{"compound": "Ni2Co3AgAl6", "space_group": "P-3m1, trigonal", "method": "PBE", "density of states N(E) averaged over approximately EF ± 0.4 eV [states/eV per atom]": 0.619}